Q: What does SevenNet-0 (machine-learned potential) give for a neutral Mn-on-vanadium antisite defect (Mn_V) in tetragonal YMnVSi2 (I-4m2, no. 119) (25-atom cell, μi = μi(pure element))?
A: The formation energy is -0.01 eV.

Experiment gives bulk LaPt (Cmcm) a band gap of 0 eV (a metal, no gap).
Task: estimate the PBEsol result for the (110) surface of LaPt (Fm-3m) (8.4 Å film).
Answer: calculated band gap 0.00 eV

Task: estimate the HSE06 result for the (100) surface of monoclinic Mn2Sn3O8 (C2/m, no. 12) (10.0 Å thick film).
Answer: surface energy 0.43 J/m²

Task: estimate the HSE06 result for a neutral H interstitial (H_i) in tetragonal Sn3Ge5 (P-4m2, no. 115) (in the tin-rich limit, using a cell of 32 atoms) (remark: doubtful: it includes the strain energy of another functional's geometry).
Answer: formation energy 1.30 eV

Task: estimate the HSE06 result for the (100) surface of tetragonal AuCu2Zn (I-4m2, no. 119) (3.8 Å thick film) (remark: doubtful: it includes the strain energy of another functional's geometry).
Answer: surface energy 1.23 J/m²

Q: What does HSE06 give for the (100) surface of tetragonal VNi2Ga (I4/mmm, no. 139) (3.9 Å thick film) (remark: doubtful: it includes the strain energy of another functional's geometry)?
A: The surface energy is 1.99 J/m².

Task: estimate the HSE06 result for cubic Y4P3Bi (Pm-3m, no. 221).
Answer: calculated band gap 0.00 eV

Task: estimate the LDA result for tetragonal RuIn2 (P4/mmm, no. 123).
Answer: density of states within about 0.4 eV of the Fermi level 0.482 states/eV per atom

Task: estimate the HSE06 result for a neutral As interstitial in In2Ga2P3As (Fmm2) (32-atom cell).
Answer: calculated widest gap near the Fermi level 0.277 eV, calculated gap between filled and empty levels 0.277 eV, net spin moment of the cell 1 μB and largest spin moment on one atom 0.186 μB

Q: What does rVV10 give for Cr substituting for V in MoVSe2Te2 (P3m1) (1 in 4)?
A: The substitution energy is 0.80 eV.

Q: What does r2SCAN+D3(BJ) give for a nanosheet of orthorhombic MoReSe4 (Pmmn, no. 59) (1L)?
A: The density of states within about 0.2 eV of the Fermi level is 0.451 states/eV per atom.

Q: What does PET-OMAD-S (machine-learned potential) give for hexagonal SrAu2Ga (P63/mmc, no. 194)?
A: The shear modulus (Hill average) is 22.23 GPa, the Young's modulus (Hill average) is 58.87 GPa, the elastic constant C11 is 111.1 GPa, the elastic constant C12 is 63.98 GPa, the elastic constant C13 is 35.30 GPa and the elastic constant C33 is 57.09 GPa.

When Pb3Se2Br2 (cubic) is measured, the band gap is 1.48 eV.
Task: estimate the GW (G₀W₀@r2SCAN) result for triclinic Pb3Se2Br2 (P-1, no. 2).
Answer: calculated band gap 1.80 eV

Task: estimate the SCAN result for orthorhombic GaAl3Sb2As2 (Amm2, no. 38).
Answer: volume 25.9 Å³ per atom

Q: What does LDA give for monoclinic BiAs7Se12 (Pm, no. 6) (remark: doubtful)?
A: The hole mass (harmonic mean over directions) is 1.680 m_e.

Q: What does HSE06 give for Hg incorporated on the Cu sublattice (Hg_Cu) in monoclinic Cu2ZnSiSe3Te (Cm, no. 8) (1 in every 8 substituted)?
A: The calculated widest gap near the Fermi level is 1.047 eV and the calculated gap between filled and empty levels is 0.000 eV.

Task: estimate the PBEsol result for the (001) surface of tetragonal PtPd8 (I4/mmm, no. 139) (5.8 Å thick film) (remark: doubtful).
Answer: density of states within about 0.2 eV of the Fermi level 2.279 states/eV per atom

Q: What does LAK give for a neutral Bi interstitial in BiSb5Se6Te3 (P1) (30-atom cell, from the pure elements) (remark: doubtful: it includes the strain energy of another functional's geometry)?
A: The formation energy is 3.10 eV.

Q: What does mBEEF give for Ir incorporated on the Zn sublattice (Ir_Zn) (site 2 of 2) in alpha-Zn3V2O8 (1 in every 6 substituted)?
A: The net spin moment of the cell is 1 μB and the largest spin moment on one atom is 0.468 μB.

Task: estimate the MGGAC result for the (311) surface of blue gold (AuIn2) (5.9 Å thick film).
Answer: density of states within about 0.2 eV of the Fermi level 0.548 states/eV per atom

Task: estimate the PBEsol result for a neutral O interstitial (O_i) in monoclinic PtNi2Cu3 (Cm, no. 8) (calculated in a cell of 36 atoms).
Answer: largest shift of a host atom 0.270 Å

Q: What does LDA give for trigonal Cu4Zn3Al2 (P-3m1, no. 164) (remark: doubtful: it includes the strain energy of another functional's geometry)?
A: The formation energy is -0.14 eV per atom.

Q: What does optPBE-vdW give for the (001) surface of orthorhombic YNiGe2 (Cmcm, no. 63) (8.3 Å thick film)?
A: The calculated band gap is 0.00 eV.

Q: What does PBEsol give for monoclinic KCdFBr2 (P21/m, no. 11)?
A: The formation energy is -1.72 eV per atom.

Q: What does LDA give for the (110) surface of monoclinic Zn2ZrF8 (C2/m, no. 12) (11.2 Å thick film)?
A: The ionization potential is 8.97 eV.

Q: What does r2SCAN+D3(BJ) give for Ba incorporated on the W sublattice (Ba_W) in 2H-WS2 (1 in every 8 substituted)?
A: The substitution energy is 6.64 eV.

Task: estimate the r2SCAN result for trigonal Ga3Al19In2Sb24 (P31m, no. 157) (middle dopant–dopant configuration).
Answer: calculated widest gap near the Fermi level 0.805 eV and calculated gap between filled and empty levels 0.805 eV

Q: What does HSE06 give for the (110) surface of SrScCuTe3 (Cmcm) (8.0 Å film)?
A: The surface energy is 0.47 J/m².

Task: estimate the GAM result for a neutral H interstitial (H_i) in triclinic MnCl2Br2 (P-1, no. 2) (30-atom cell, μi = μi(pure element)) (remark: doubtful: it includes the strain energy of another functional's geometry).
Answer: formation energy -0.75 eV

Task: estimate the vdW-DF-cx result for a neutral Y-on-Zn antisite defect (Y_Zn) in orthorhombic YIrZn (Cmcm, no. 63) (36-atom cell, μi = μi(pure element)) (remark: doubtful: it includes the strain energy of another functional's geometry).
Answer: formation energy 0.26 eV

Task: estimate the TASK result for hexagonal ErH3O3 (P63/m, no. 176) (remark: not the ground state).
Answer: largest spin moment on one atom 2.887 μB

Task: estimate the SevenNet-0 (machine-learned potential) result for As incorporated on the Se sublattice (As_Se) (site 1 of 2) in orthorhombic Cd4SSe3 (Pmn21, no. 31) (1 in every 12 substituted).
Answer: substitution energy 1.40 eV